Relaxed structures from a DFT study of these cases:
- Ca on Ga's site with added H near the interface of Al2O3 on GaN(0001)
- Ca on Ga's site near the interface of Al2O3 on GaN(0001)

They can include metastable forms and reference structures, such as a clean host or a free molecule. Learned potentials proposed many of the starting structures, and made any amorphous part.

A periodic cell (Al52CaGa74H5N75O79, charge +1, net moment 1 μB), relaxed in r2SCAN:
286
Lattice="11.4785 0 0 -0.4415 11.47 0 -0.3313 -0.3754 23.6772" pbc="T T T"
N 7.868 5.505 0.029
N 0.799 10.093 0.028
N 8.748 2.463 0.098
N 2.531 4.012 0.064
N 10.959 4.791 0.114
N 6.968 8.556 0.14
N 6.547 0.177 0.216
N 0.34 1.691 0.177
N 4.754 6.272 0.156
N 1.689 7.07 0.242
N 3.91 9.372 0.182
N 10.054 7.839 0.287
N 9.163 10.892 0.279
Ga 5.168 1.489 0.653
Ga 2.16 2.202 0.679
Ga 7.366 3.745 0.656
Ga 4.313 4.479 0.733
Ga 2.548 10.632 0.734
Ga 8.308 0.738 0.831
Ga 10.482 3.015 0.755
Ga 1.229 5.25 0.786
Ga 9.583 6.009 0.792
Ga 6.56 6.755 0.761
Ga 3.486 7.578 0.804
Ga 0.35 8.365 0.829
Ga 5.677 9.832 0.809
Ga 10.975 11.341 0.791
Ga 8.689 9.087 0.873
N 5.197 1.453 2.648
N 2.115 2.215 2.647
N 10.508 2.983 2.706
N 7.408 3.74 2.655
N 4.308 4.504 2.696
N 1.232 5.271 2.727
N 9.618 6.022 2.739
N 6.535 6.793 2.722
N 3.444 7.571 2.74
N 5.658 9.858 2.745
N 2.546 10.629 2.702
N 10.965 11.38 2.735
N 8.299 0.701 2.758
N 0.363 8.341 2.764
N 8.727 9.096 2.792
Ga 6.524 0.184 3.329
Ga 3.433 0.951 3.3
Ga 0.359 1.71 3.336
Ga 8.735 2.492 3.348
Ga 5.65 3.24 3.284
Ga 2.55 3.985 3.339
Ga 7.849 5.508 3.343
Ga 4.766 6.285 3.343
Ga 10.948 4.76 3.37
Ga 1.682 7.049 3.376
Ga 10.063 7.809 3.371
Ga 6.966 8.572 3.391
Ga 3.879 9.362 3.351
Ga 0.803 10.119 3.412
Ga 9.185 10.887 3.375
N 6.532 0.183 5.288
N 3.442 0.97 5.263
N 0.357 1.717 5.291
N 8.745 2.475 5.31
N 5.656 3.268 5.255
N 2.542 3.989 5.305
N 10.946 4.762 5.327
N 7.853 5.522 5.298
N 4.761 6.301 5.304
N 1.681 7.038 5.318
N 10.059 7.809 5.313
N 6.976 8.588 5.338
N 3.885 9.36 5.304
N 9.181 10.881 5.318
N 0.798 10.115 5.372
Ga 5.223 1.494 5.787
Ga 8.302 0.684 5.936
Ga 2.108 2.208 5.947
Ga 7.42 3.748 5.923
Ga 4.307 4.516 5.898
Ga 6.535 6.797 5.933
Ga 3.432 7.579 5.937
Ga 5.65 9.867 5.941
Ga 2.581 10.656 5.94
Ga 11.378 -0.055 5.973
Ga 10.513 2.978 5.957
Ga 1.227 5.267 5.973
Ga 9.612 6.033 5.951
Ga 0.343 8.296 5.975
Ga 8.76 9.093 5.957
H 4.691 0.5 7.586
N 5.209 1.378 7.829
N 2.797 10.753 7.847
N 11.283 0.046 7.876
N 8.288 0.68 7.896
N 2.066 2.216 7.933
N 10.483 3.006 7.924
N 7.377 3.709 7.88
N 4.298 4.496 7.854
N 9.559 5.992 7.905
N 6.534 6.798 7.885
N 3.424 7.583 7.903
N 0.3 8.113 7.873
N 8.784 9.084 7.918
N 5.69 9.864 7.903
N 1.221 5.222 7.953
Ga 8.729 2.455 8.521
Ga 5.616 3.259 8.487
Ga 2.558 3.979 8.545
Ga 7.818 5.502 8.544
Ga 4.762 6.302 8.476
Ga 7.012 8.587 8.502
Ga 3.918 9.37 8.53
Ga 9.189 10.892 8.541
Ga 6.598 0.154 8.579
Ga 0.279 1.718 8.596
Ga 10.892 4.773 8.565
Ga 1.667 7.013 8.555
Ga 10.058 7.742 8.566
Ga 3.251 0.964 8.71
Ca 0.817 10.075 8.735
N 5.611 3.224 10.398
N 4.774 6.307 10.403
N 6.997 8.647 10.441
N 6.482 0.231 10.507
N 8.726 2.44 10.465
N 2.593 3.962 10.513
N 10.867 4.746 10.55
N 7.798 5.508 10.512
N 10.066 7.732 10.545
N 3.833 9.373 10.494
N 9.212 10.875 10.515
N 3.359 0.908 10.614
N 0.332 1.65 10.629
N 1.687 7.023 10.571
Ga 7.376 3.7 11.041
Ga 1.214 5.204 11.013
Ga 10.449 2.946 11.138
Ga 4.37 4.544 11.065
Ga 6.508 6.851 11.064
Ga 3.483 7.567 11.091
Ga 8.782 9.093 11.094
Ga 5.645 9.893 11.056
N 0.787 9.986 11.065
Ga 8.275 0.666 11.178
Ga 5.152 1.508 11.175
Ga -0.155 -0.113 11.347
Ga 2.097 2.23 11.26
Ga 9.513 5.998 11.276
Ga 0.302 8.127 11.371
Ga 2.601 10.596 11.368
H 8.333 0.597 12.709
O 1.085 5.015 12.845
O 6.605 7.369 12.825
O 4.823 1.922 12.932
O 7.303 3.359 12.863
O 4.769 4.758 12.903
O 3.895 7.492 12.89
O 9.111 8.957 12.926
O 5.373 9.965 12.874
O 1.818 2.449 13.088
O 10.368 2.992 13.074
O 9.043 6.122 13.142
O -0.207 10.727 13.108
O 2.624 10.856 13.212
O 0.223 7.815 13.25
Al 5.595 3.299 13.747
Al 8.159 7.667 13.663
Al 0.466 3.588 13.811
Al 5.326 8.339 13.813
Al 8.702 2.898 13.889
Al 4.037 6.043 13.92
Al 0.845 6.335 13.991
Al 4.255 10.845 13.966
Al 10.573 9.156 14.144
Al 1.176 11.178 14.399
Al 2.796 2.434 14.596
O 8.62 1.321 14.745
O -0.303 5.196 14.836
O 2.447 6.169 14.768
O 6.984 8.603 14.849
Al 9.335 5.723 14.932
O 5.494 0.491 15.036
O 4.106 3.604 15.005
O 4.315 9.39 14.994
O 0.367 0.799 15.148
O 5.105 6.828 15.053
O 9.659 7.626 15.114
O 6.638 2.981 15.227
O 8.965 4.003 15.188
O 9.436 10.246 15.218
O 2.968 0.798 15.317
O 0.706 9.646 15.257
Al 10.103 0.507 15.388
O 1.315 3.166 15.386
Al 6.999 1.18 15.607
O 7.54 5.936 15.656
Al 7.954 9.634 15.952
Al 6.51 7.305 16.137
Al 7.455 4.219 16.299
Al 4.467 0.856 16.536
Al 2.432 6.497 16.512
Al -0.153 5.057 16.645
O 7.24 11.093 16.555
Al 0.598 1.972 16.653
Al 4.344 3.975 16.741
Al 4.083 9.154 16.684
O 10.298 1.449 16.848
O 0.743 6.511 16.849
O 2.592 8.223 16.834
Al 0.978 9.093 16.91
O 9.735 5.82 16.961
Al 9.621 7.604 17.046
O 7.968 8.265 17.087
O 6.136 1.445 17.221
O 3.809 2.391 17.314
O 5.922 4.537 17.373
O 3.225 5.221 17.423
O 5.331 8.036 17.353
O 10.765 8.904 17.441
O -0.018 3.553 17.527
O 3.972 10.753 17.463
O 8.495 3.823 17.78
Al 9.544 2.462 18.047
Al 7.138 0.368 18.087
O 1.476 1.375 18.105
O 1.557 9.854 18.479
Al 9.062 5.36 18.705
O 8.483 1.188 18.768
Al 3.341 2.343 19.02
O 9.697 7.22 19
Al 5.075 7.676 19.074
Al 10.267 9.309 19.128
Al 1.527 -0.017 19.205
Al 5.901 4.65 19.209
O 8.674 10.124 19.34
O 5.9 10.79 19.252
O -0.634 11.019 19.32
Al 0.31 3.463 19.395
O 2.139 3.676 19.357
Al 2.923 5.327 19.377
O 4.646 6.011 19.427
O 1.667 6.646 19.44
O 3.745 8.811 19.414
Al 4.086 10.653 19.366
O 10.553 2.197 19.513
O 10.709 4.962 19.452
O 3.394 0.609 19.591
Al 9.857 0.499 19.682
O 4.832 3.277 19.681
O 7.539 5.22 19.707
Al 1.942 8.447 19.655
Al -0.196 6.668 19.822
O 6.506 8.093 19.935
Al 7.111 9.689 19.866
O 0.114 8.501 20.079
O 1.583 -0.277 21.134
O 6.736 2.083 21.341
O 0.535 3.622 21.308
O 3.041 5.147 21.297
O 3.976 10.624 21.318
O 9.323 0.629 21.412
O 3.405 2.291 21.529
O 5.811 4.78 21.528
O 2.041 8.65 21.47
Al 5.253 2.946 21.563
O 8.964 3.862 21.572
O 10.789 6.322 21.558
O 7.242 9.763 21.633
Al 3.164 0.461 21.672
Al 7.609 5.139 21.651
O 8.029 6.927 21.722
O 4.832 7.65 21.733
O 10.026 9.267 21.729
Al 0.477 9.596 21.762
Al 8.353 2.136 21.888
Al 2.235 3.65 21.855
Al 10.608 4.522 21.912
Al 6.637 8.071 21.884
Al 4.48 5.903 21.972
Al 3.666 9.007 22.008
Al 9.635 7.531 22.14
Al 8.766 10.48 22.14
H -0.019 1.29 22.833
H 6.252 -0.228 22.872
H 1.351 6.724 22.899
N 3.098 0.517 23.642
N 5.265 2.873 23.639

A periodic cell (Al52CaGa74H5N75O79, charge +1, net moment 1 μB), relaxed in r2SCAN:
286
Lattice="11.4785 0 0 -0.4415 11.47 0 -0.3313 -0.3754 23.6772" pbc="T T T"
N 7.868 5.5 0.031
N 0.798 10.09 0.027
N 8.748 2.461 0.104
N 2.534 4.01 0.055
N 10.957 4.787 0.114
N 6.97 8.555 0.141
N 6.552 0.173 0.209
N 0.341 1.689 0.18
N 4.757 6.269 0.157
N 1.689 7.069 0.237
N 3.913 9.366 0.179
N 10.053 7.836 0.29
N 9.164 10.892 0.28
Ga 5.175 1.484 0.643
Ga 2.165 2.2 0.675
Ga 7.364 3.742 0.664
Ga 4.321 4.472 0.726
Ga 2.549 10.625 0.728
Ga 8.308 0.736 0.839
Ga 10.482 3.012 0.759
Ga 1.229 5.249 0.775
Ga 9.583 6.007 0.793
Ga 6.563 6.753 0.762
Ga 3.487 7.573 0.802
Ga 0.35 8.363 0.829
Ga 5.679 9.832 0.809
Ga 10.976 11.339 0.792
Ga 8.69 9.087 0.876
N 5.209 1.448 2.628
N 2.125 2.211 2.647
N 10.508 2.979 2.711
N 7.406 3.735 2.664
N 4.323 4.497 2.686
N 1.228 5.273 2.717
N 9.619 6.019 2.742
N 6.539 6.793 2.72
N 3.445 7.561 2.735
N 5.66 9.859 2.744
N 2.545 10.617 2.691
N 10.964 11.381 2.737
N 8.297 0.699 2.766
N 0.362 8.341 2.765
N 8.729 9.096 2.796
Ga 6.518 0.186 3.346
Ga 3.457 0.934 3.279
Ga 0.364 1.709 3.329
Ga 5.648 3.219 3.306
Ga 2.561 3.998 3.308
Ga 7.847 5.505 3.345
Ga 4.772 6.279 3.339
Ga 3.882 9.353 3.344
Ga 8.734 2.49 3.356
Ga 10.948 4.757 3.371
Ga 1.681 7.049 3.374
Ga 10.064 7.807 3.373
Ga 6.964 8.572 3.391
Ga 0.803 10.118 3.411
Ga 9.184 10.888 3.38
N 3.47 0.935 5.224
N 6.528 0.177 5.299
N 0.379 1.724 5.3
N 8.748 2.473 5.323
N 5.649 3.23 5.271
N 2.559 4.02 5.267
N 10.944 4.755 5.334
N 7.852 5.521 5.299
N 4.768 6.295 5.298
N 1.674 7.038 5.317
N 10.059 7.806 5.317
N 6.976 8.587 5.336
N 3.886 9.342 5.289
N 9.184 10.886 5.329
N 0.788 10.119 5.372
Ga 2.18 2.223 5.808
Ga 8.29 0.682 5.942
Ga 5.209 1.45 5.917
Ga 7.406 3.747 5.924
Ga 4.326 4.511 5.899
Ga 6.534 6.798 5.933
Ga 3.433 7.568 5.931
Ga 8.756 9.09 5.949
Ga 5.642 9.864 5.941
Ga 2.588 10.639 5.936
Ga 11.381 -0.045 5.966
Ga 10.518 2.971 5.957
Ga 1.227 5.265 5.964
Ga 9.609 6.031 5.954
Ga 0.343 8.301 5.982
N 2.31 2.196 7.794
N 2.734 10.68 7.828
N 11.246 0.055 7.892
N 8.259 0.682 7.908
N 5.241 1.481 7.871
H 1.46 1.641 7.854
N 10.44 3.018 7.941
N 7.373 3.767 7.88
N 4.29 4.51 7.855
N 1.205 5.205 7.949
N 9.563 6.004 7.91
N 6.525 6.807 7.886
N 3.416 7.563 7.894
N 0.302 8.127 7.883
N 8.768 9.07 7.914
N 5.672 9.863 7.898
Ga 6.506 0.19 8.537
Ga 8.634 2.481 8.52
Ga 5.618 3.254 8.489
Ga 2.561 3.983 8.53
Ga 4.755 6.297 8.475
Ga 6.986 8.594 8.503
Ga 3.898 9.355 8.505
Ga 9.119 10.855 8.542
Ga 3.556 0.891 8.561
Ga 10.88 4.784 8.583
Ga 7.817 5.531 8.551
Ga 1.663 7.011 8.55
Ga 10.06 7.749 8.57
Ga -0.165 1.63 8.84
Ca 0.808 10.098 8.769
N 5.602 3.248 10.421
N 4.76 6.311 10.406
N 6.98 8.654 10.442
N 6.455 0.243 10.497
N 3.362 0.899 10.531
N 8.71 2.452 10.47
N 2.573 3.951 10.489
N 7.792 5.525 10.521
N 10.058 7.742 10.549
N 3.821 9.372 10.477
N 9.19 10.876 10.52
N 10.853 4.753 10.567
N 1.678 7.018 10.57
N 0.263 1.643 10.701
Ga 1.209 5.199 11.016
Ga 5.625 9.908 11.045
Ga 7.355 3.72 11.051
Ga 4.355 4.55 11.065
Ga 6.491 6.861 11.068
Ga 3.474 7.577 11.087
Ga 8.759 9.089 11.103
N 0.773 9.989 11.087
Ga 8.236 0.671 11.172
Ga 5.123 1.523 11.17
Ga 2.105 2.202 11.199
Ga 10.397 2.99 11.215
Ga 9.5 6.017 11.288
Ga 2.602 10.614 11.338
Ga 11.286 -0.153 11.411
Ga 0.297 8.122 11.376
H 8.323 0.602 12.704
O 1.088 5.002 12.847
O 6.6 7.375 12.83
O 4.754 1.945 12.94
O 7.293 3.357 12.868
O 4.757 4.767 12.908
O 3.893 7.511 12.887
O 9.104 8.956 12.933
O 5.36 9.981 12.868
O 1.814 2.419 13.031
O 10.357 3 13.116
O -0.224 10.709 13.147
O 9.041 6.124 13.155
O 0.213 7.798 13.249
O 2.611 10.851 13.19
Al 8.152 7.667 13.672
Al 5.587 3.303 13.752
Al 0.493 3.567 13.811
Al 5.323 8.363 13.81
Al 8.674 2.904 13.926
Al 4.044 6.065 13.909
Al 0.85 6.327 13.992
Al 4.237 10.862 13.965
Al 10.569 9.144 14.163
Al 1.181 11.144 14.416
Al 2.849 2.389 14.508
O 8.633 1.314 14.753
O 2.458 6.163 14.758
O -0.284 5.197 14.856
Al 9.347 5.729 14.945
O 6.982 8.613 14.851
O 5.51 0.501 15.023
O 4.128 3.573 15.005
O 4.314 9.408 14.993
O 5.1 6.844 15.056
O 9.651 7.632 15.123
O 0.396 0.774 15.181
O 6.667 2.977 15.215
O 8.963 4.019 15.205
O 9.44 10.253 15.234
O 3.003 0.765 15.287
O 1.374 3.127 15.339
O 0.707 9.602 15.26
Al 10.127 0.515 15.399
Al 7.012 1.175 15.608
O 7.54 5.949 15.672
Al 7.954 9.642 15.954
Al 6.505 7.318 16.139
Al 7.449 4.229 16.302
Al 4.477 0.86 16.53
Al 2.459 6.513 16.495
Al 0.637 2.003 16.645
O 7.235 11.093 16.561
Al 4.325 3.962 16.737
Al -0.126 5.119 16.664
Al 4.099 9.171 16.685
O 10.317 1.521 16.824
O 0.75 6.615 16.799
O 2.631 8.223 16.836
Al 0.969 9.005 16.906
O 9.747 5.835 16.97
Al 9.601 7.616 17.06
O 7.956 8.278 17.093
O 6.145 1.455 17.217
O 3.808 2.379 17.32
O 5.909 4.526 17.366
O 3.203 5.214 17.413
O 5.338 8.048 17.358
O 10.746 8.909 17.448
O 0.089 3.611 17.51
O 3.988 10.764 17.47
O 8.495 3.836 17.783
Al 9.512 2.458 18.045
Al 7.128 0.365 18.088
O 1.484 1.384 18.114
O 1.548 9.829 18.466
Al 9.061 5.366 18.713
O 8.484 1.176 18.76
Al 3.342 2.333 19.027
O 9.685 7.22 19.012
Al 5.076 7.676 19.076
Al 10.272 9.32 19.133
Al 1.535 -0.03 19.188
Al 5.897 4.645 19.203
O 5.904 10.79 19.26
O -0.63 11.029 19.313
Al 0.322 3.47 19.377
O 2.155 3.674 19.379
O 10.713 4.968 19.442
Al 2.921 5.33 19.378
O 4.643 6.009 19.411
O 1.657 6.644 19.427
O 3.747 8.81 19.422
O 8.68 10.13 19.35
Al 4.093 10.649 19.374
O 10.551 2.215 19.485
O 3.394 0.596 19.592
Al 9.865 0.508 19.683
O 4.84 3.267 19.681
O 7.534 5.219 19.706
Al 1.942 8.446 19.655
Al -0.205 6.672 19.832
O 6.509 8.093 19.936
Al 7.117 9.687 19.869
O 0.11 8.501 20.085
O 1.585 -0.289 21.127
O 6.742 2.076 21.337
O 0.531 3.62 21.301
O 3.04 5.156 21.296
O 3.979 10.62 21.321
O 9.332 0.635 21.412
O 3.407 2.285 21.523
O 5.809 4.778 21.526
O 2.042 8.64 21.47
Al 5.258 2.94 21.561
O 8.962 3.86 21.57
O 10.784 6.317 21.561
O 7.245 9.762 21.636
Al 3.163 0.454 21.67
Al 7.606 5.137 21.653
O 8.028 6.923 21.724
O 4.835 7.645 21.73
O 10.025 9.266 21.732
Al 2.236 3.648 21.84
Al 0.478 9.591 21.764
Al 8.354 2.136 21.896
Al 10.607 4.516 21.913
Al 6.638 8.071 21.886
Al 4.481 5.901 21.976
Al 3.668 9.001 22.006
Al 9.632 7.53 22.144
Al 8.768 10.482 22.141
H -0.02 1.29 22.836
H 6.265 -0.236 22.866
H 1.353 6.728 22.894
N 3.099 0.513 23.637
N 5.27 2.869 23.629

A periodic cell (Al52CaGa74H5N75O79, charge +1, net moment 1 μB), relaxed in r2SCAN:
286
Lattice="11.4785 0 0 -0.4415 11.47 0 -0.3313 -0.3754 23.6772" pbc="T T T"
N 7.861 5.5 0.032
N 0.791 10.09 0.031
N 8.738 2.46 0.103
N 2.525 4.009 0.067
N 10.952 4.787 0.117
N 6.962 8.553 0.143
N 6.539 0.175 0.216
N 0.332 1.69 0.178
N 4.749 6.265 0.157
N 1.681 7.063 0.24
N 3.904 9.368 0.188
N 10.045 7.834 0.286
N 9.152 10.89 0.28
Ga 5.162 1.486 0.655
Ga 2.153 2.199 0.681
Ga 7.355 3.741 0.664
Ga 4.309 4.471 0.739
Ga 2.54 10.629 0.736
Ga 8.297 0.736 0.839
Ga 10.472 3.012 0.758
Ga 1.222 5.244 0.788
Ga 9.575 6.005 0.794
Ga 6.554 6.751 0.762
Ga 3.48 7.57 0.8
Ga 0.342 8.358 0.823
Ga 5.673 9.831 0.811
Ga 10.963 11.34 0.787
Ga 8.683 9.084 0.874
N 5.188 1.449 2.646
N 2.106 2.212 2.65
N 10.496 2.979 2.709
N 7.394 3.734 2.664
N 4.304 4.493 2.703
N 1.224 5.266 2.731
N 9.609 6.017 2.742
N 6.528 6.789 2.723
N 3.436 7.557 2.736
N 5.655 9.859 2.748
N 2.534 10.624 2.71
N 10.948 11.38 2.732
N 8.28 0.698 2.766
N 0.352 8.331 2.76
N 8.721 9.092 2.794
Ga 3.431 0.956 3.299
Ga 0.349 1.708 3.337
Ga 5.64 3.223 3.313
Ga 2.545 3.981 3.344
Ga 7.839 5.502 3.348
Ga 4.762 6.273 3.344
Ga 3.879 9.346 3.33
Ga 6.503 0.189 3.353
Ga 8.723 2.489 3.356
Ga 10.938 4.755 3.373
Ga 1.673 7.043 3.376
Ga 10.053 7.803 3.374
Ga 6.959 8.567 3.39
Ga 0.776 10.111 3.388
Ga 9.168 10.887 3.378
N 6.503 0.182 5.311
N 3.424 0.958 5.262
N 0.344 1.714 5.291
N 8.734 2.472 5.316
N 5.643 3.235 5.279
N 2.538 3.984 5.309
N 10.938 4.759 5.33
N 7.845 5.518 5.302
N 4.758 6.29 5.304
N 1.669 7.035 5.322
N 10.052 7.806 5.319
N 6.972 8.581 5.337
N 3.879 9.341 5.286
N 9.161 10.882 5.321
N 0.755 10.104 5.359
Ga 2.535 10.627 5.795
Ga 8.278 0.685 5.948
Ga 5.187 1.471 5.919
Ga 2.095 2.205 5.949
Ga 7.407 3.744 5.937
Ga 4.309 4.502 5.912
Ga 6.53 6.791 5.94
Ga 3.427 7.561 5.931
Ga 5.65 9.856 5.932
Ga 11.349 -0.049 5.975
Ga 10.5 2.976 5.962
Ga 1.22 5.258 5.974
Ga 9.604 6.029 5.957
Ga 0.33 8.285 5.987
Ga 8.752 9.093 5.96
H 3.863 11.032 7.428
N 2.94 10.748 7.753
N 11.289 0.037 7.883
N 8.26 0.684 7.906
N 5.189 1.482 7.89
N 2.079 2.203 7.929
N 10.489 3.001 7.927
N 7.411 3.75 7.889
N 4.307 4.505 7.863
N 9.58 6.02 7.91
N 6.535 6.813 7.891
N 3.417 7.55 7.898
N 0.326 8.175 7.899
N 8.784 9.095 7.918
N 5.671 9.867 7.904
N 1.216 5.225 7.953
Ga 8.726 2.461 8.524
Ga 5.651 3.258 8.494
Ga 2.565 3.982 8.539
Ga 4.772 6.281 8.483
Ga 7.017 8.604 8.505
Ga 9.177 10.903 8.546
Ga 6.517 0.212 8.557
Ga 3.45 1.074 8.635
Ga 0.296 1.718 8.595
Ga 10.889 4.772 8.569
Ga 7.837 5.527 8.55
Ga 1.655 7.011 8.566
Ga 10.075 7.773 8.574
Ga 3.967 9.252 8.578
Ca 0.932 10.157 8.687
N 5.621 3.25 10.423
N 4.773 6.318 10.409
N 6.993 8.659 10.443
N 6.467 0.242 10.505
N 8.725 2.449 10.469
N 2.596 3.965 10.507
N 7.804 5.525 10.517
N 10.067 7.743 10.548
N 3.827 9.365 10.5
N 9.202 10.884 10.516
N 3.372 0.908 10.566
N 0.332 1.652 10.621
N 10.866 4.749 10.552
N 1.685 7.02 10.575
Ga 1.214 5.199 11.014
N 0.79 9.994 11.022
Ga 10.449 2.946 11.137
Ga 7.381 3.716 11.05
Ga 4.372 4.552 11.072
Ga 6.508 6.861 11.066
Ga 3.475 7.558 11.111
Ga 8.78 9.102 11.097
Ga 5.649 9.91 11.06
Ga 8.261 0.675 11.17
Ga 5.15 1.527 11.182
Ga 2.104 2.222 11.229
Ga -0.156 -0.112 11.326
Ga 9.518 6.009 11.279
Ga 2.599 10.617 11.348
Ga 0.305 8.141 11.36
H 8.311 0.598 12.704
O 1.092 5.011 12.847
O 6.6 7.374 12.828
O 4.793 1.942 12.942
O 7.306 3.365 12.872
O 4.77 4.772 12.91
O 3.886 7.495 12.904
O 9.107 8.957 12.928
O 5.363 9.966 12.875
O 1.824 2.439 13.063
O 10.375 2.991 13.073
O 9.042 6.126 13.145
O -0.2 10.72 13.088
O 0.224 7.815 13.242
O 2.622 10.857 13.193
Al 5.597 3.311 13.75
Al 8.154 7.667 13.663
Al 0.48 3.576 13.802
Al 5.321 8.343 13.817
Al 8.71 2.9 13.888
Al 4.033 6.045 13.932
Al 0.844 6.334 13.986
Al 4.246 10.849 13.967
Al 10.572 9.15 14.14
Al 1.177 11.174 14.387
Al 2.82 2.425 14.56
O 8.624 1.325 14.745
O -0.3 5.199 14.839
O 2.441 6.171 14.775
Al 9.337 5.725 14.932
O 6.982 8.606 14.851
O 5.501 0.492 15.03
O 4.108 3.612 15.004
O 4.307 9.395 14.995
O 0.37 0.794 15.134
O 5.103 6.835 15.06
O 9.661 7.628 15.116
O 6.635 2.982 15.232
O 8.965 4.005 15.189
O 9.439 10.247 15.212
O 2.979 0.789 15.299
O 0.706 9.644 15.251
Al 10.107 0.508 15.382
O 1.334 3.152 15.368
Al 7.003 1.183 15.605
O 7.538 5.939 15.657
Al 7.957 9.636 15.949
Al 6.51 7.309 16.139
Al 7.454 4.22 16.299
Al 4.472 0.855 16.531
Al 2.426 6.498 16.518
Al 0.611 1.975 16.641
Al -0.156 5.063 16.646
O 7.245 11.094 16.553
Al 4.341 3.974 16.739
Al 4.081 9.155 16.685
O 10.31 1.451 16.841
O 2.59 8.223 16.836
O 0.738 6.519 16.86
Al 0.975 9.092 16.907
O 9.731 5.821 16.961
Al 9.62 7.606 17.046
O 7.968 8.268 17.087
O 6.138 1.442 17.22
O 3.811 2.388 17.308
O 5.92 4.537 17.375
O 3.221 5.22 17.425
O 5.331 8.04 17.357
O 10.762 8.908 17.44
O -0.007 3.555 17.518
O 3.971 10.755 17.464
O 8.497 3.821 17.779
Al 9.548 2.46 18.04
Al 7.14 0.365 18.085
O 1.483 1.372 18.097
O 1.554 9.852 18.479
Al 9.058 5.358 18.704
O 8.487 1.186 18.762
Al 3.335 2.338 19.012
O 9.694 7.221 19
Al 5.071 7.675 19.075
Al 10.265 9.31 19.127
Al 1.525 -0.018 19.202
Al 5.896 4.647 19.21
O 8.672 10.124 19.345
O 5.899 10.79 19.252
O -0.636 11.02 19.319
Al 0.309 3.465 19.391
O 2.137 3.673 19.357
O 10.708 4.962 19.446
Al 2.92 5.325 19.379
O 4.643 6.01 19.429
O 1.665 6.645 19.444
O 3.742 8.811 19.416
Al 4.085 10.653 19.367
O 10.556 2.198 19.507
O 3.391 0.607 19.594
Al 9.857 0.501 19.683
O 4.825 3.274 19.68
O 7.537 5.216 19.708
Al 1.939 8.447 19.656
Al -0.199 6.668 19.821
O 6.502 8.091 19.937
Al 7.109 9.687 19.867
O 0.11 8.502 20.08
O 1.579 -0.279 21.134
O 6.731 2.079 21.341
O 0.531 3.623 21.308
O 3.037 5.143 21.299
O 3.972 10.622 21.321
O 9.319 0.629 21.413
O 3.401 2.288 21.535
O 5.807 4.776 21.527
O 2.037 8.649 21.472
Al 5.246 2.942 21.563
O 8.959 3.858 21.575
O 10.782 6.318 21.557
O 7.236 9.761 21.635
Al 3.16 0.458 21.673
Al 7.604 5.135 21.652
O 8.022 6.923 21.724
O 4.826 7.647 21.736
O 10.021 9.265 21.732
Al 0.471 9.595 21.762
Al 8.346 2.133 21.893
Al 2.231 3.646 21.858
Al 10.603 4.519 21.914
Al 6.631 8.069 21.885
Al 4.476 5.899 21.973
Al 3.661 9.005 22.011
Al 9.628 7.528 22.139
Al 8.759 10.479 22.141
H -0.027 1.291 22.834
H 6.246 -0.23 22.872
H 1.343 6.715 22.896
N 3.09 0.513 23.645
N 5.259 2.869 23.64
